First-principles data

Q: What does r2SCAN+rVV10 give for YZrTe4 (P2/m)?
A: The product of resistivity and electron mean free path along the least favourable axis is 42.8 ×10⁻¹⁶ Ω m².

Task: estimate the r2SCAN result for Al3RhHf2 (#194).
Answer: product of resistivity and electron mean free path along the least favourable axis 27.4 ×10⁻¹⁶ Ω m² and current spin polarization -3 %

Q: What does r2SCAN give for Ga2RuSc5 (#55)?
A: The product of resistivity and electron mean free path along the least favourable axis is 28.4 ×10⁻¹⁶ Ω m².

Q: What does r2SCAN give for In3NiLa (#62)?
A: The product of resistivity and electron mean free path along the least favourable axis is 54.0 ×10⁻¹⁶ Ω m².

Q: What does r2SCAN give for Zn4Hf3Mg (#47)?
A: The product of resistivity and electron mean free path along the least favourable axis is 23.8 ×10⁻¹⁶ Ω m².

Task: estimate the r2SCAN result for Sn3Sc10Te3 (#189).
Answer: product of resistivity and electron mean free path along the least favourable axis 49.1 ×10⁻¹⁶ Ω m² and current spin polarization 61 %

Task: estimate the r2SCAN result for Sc5NiPt4 (P4/mmm).
Answer: product of resistivity and electron mean free path along the least favourable axis 9.20 ×10⁻¹⁶ Ω m²

Q: What does r2SCAN give for Pt3Ni (#25)?
A: The product of resistivity and electron mean free path along the least favourable axis is 9.13 ×10⁻¹⁶ Ω m² and the current spin polarization is 14 %.

Q: What does r2SCAN give for Ga2AuCuY (#129)?
A: The product of resistivity and electron mean free path along the least favourable axis is 13.7 ×10⁻¹⁶ Ω m².

Task: estimate the r2SCAN result for Ag2Pd3Ba (#191).
Answer: product of resistivity and electron mean free path along the least favourable axis 22.6 ×10⁻¹⁶ Ω m²

Q: What does r2SCAN give for Ba6MgGa (I4/mmm)?
A: The product of resistivity and electron mean free path along the least favourable axis is 310 ×10⁻¹⁶ Ω m².

Q: What does r2SCAN give for Ni2YSi (#62)?
A: The product of resistivity and electron mean free path along the least favourable axis is 48.6 ×10⁻¹⁶ Ω m².

Task: estimate the r2SCAN result for Sn2Rh3 (#164).
Answer: product of resistivity and electron mean free path along the least favourable axis 29.7 ×10⁻¹⁶ Ω m²

Q: What does r2SCAN give for Fe6RhIr3 (P21/m)?
A: The product of resistivity and electron mean free path along the least favourable axis is 17.6 ×10⁻¹⁶ Ω m² and the current spin polarization is 61 %.

Task: estimate the r2SCAN result for Y2MgZr3N6 (C2/m).
Answer: product of resistivity and electron mean free path along the least favourable axis 17.7 ×10⁻¹⁶ Ω m²

Task: estimate the r2SCAN result for Ni3Co2 (#12).
Answer: product of resistivity and electron mean free path along the least favourable axis 13.6 ×10⁻¹⁶ Ω m² and current spin polarization 69 %